Calculated properties

chromium titanium hydride CrTiH5 (Immm) / PBEsol+DMFT / theoretical band gap 0.00 eV
cubic potassium hexachlorostannate, (001) biaxial strain, ε = +2% / GW (G0W0@PBEsol) / theoretical band gap 4.93 eV
stannite-type Cu2HgSnSe4, +2.4% (001) biaxial strain, out-of-plane dimension fixed / vdW-DF2 / theoretical band gap 0.00 eV; vs observed: unstrained Cu2HgSnSe4 (stannite, I-42m): band gap = 0.17 eV (300 K, direct)
MnGe4S5 (I4), collinear AFM, moments changing sign from one (101) plane to the next / HSE06 / theoretical band gap 0.84 eV
Cd5SnS5Te (P3m1) / BEEF-vdW / theoretical band gap 0.00 eV
beryllium copper scandium telluride Be2CuScTe4 (I-42m) / PBEsol / theoretical band gap 1.05 eV
Ti-Au compound TiAu4 (Pnma), (001) biaxial strain, ε = +0.75% / HSE06 / theoretical band gap 0.00 eV
Eu-Au-Bi compound EuAuBi (P63/mmc), in the unit cell of EuCuBi / PBEsol+SOC / theoretical band gap 0.00 eV
KCdBiBr6 (P312) / DD-RSH-CAM / theoretical band gap 5.41 eV
ordered VNbS2.5Se1.5 (Pm), without spin polarization / r2SCAN+D3(BJ) / theoretical band gap 0.00 eV
HfGeSeTe3 (Cmc21) / HSE06+D3(BJ) / theoretical band gap 0.97 eV
Pb2Zn2SSe3 (R3m) / MS2 / theoretical band gap 0.55 eV
SrAlO3 (Pm-3m) / HSE06 / theoretical band gap 0.00 eV
Pt-In compound Pt2In (P63/mmc), +2% (0001) biaxial strain, out-of-plane dimension fixed / TPSS / theoretical band gap 0.00 eV
GaAlBP3 (Cm) / r2SCAN+D3(BJ) / theoretical band gap 1.15 eV
calcium manganese fluoride CaMnF6 (Fm-3m) / HSE06 / theoretical band gap 5.39 eV
lead hafnium sulfide PbHfS3 (Pnma) / HSE06 / theoretical band gap 1.66 eV
Ag2CdSiS3Te (Cm) / HSE06 / theoretical band gap 1.57 eV
HfPt2Se5Te (P3m1) / LDA / theoretical band gap 0.00 eV
Co-Pd compound CoPd5 (R32) / LAK / theoretical band gap 0.00 eV
calcium selenite (CaSeO3) (P21/c), (010) biaxial strain, ε = +1.5% / r2SCANh / theoretical band gap 5.53 eV
C20H20S2 (P-1), at 1 GPa / HSE06+D3 / theoretical band gap 3.43 eV
Sn2ZrS4Te2 (P-3m1), -1.5% [11-20] uniaxial strain / r2SCAN+rVV10 / theoretical band gap 0.00 eV
Au-In-Bi compound Au5In4Bi (P3m1) / r2SCAN+SOC / theoretical band gap 0.00 eV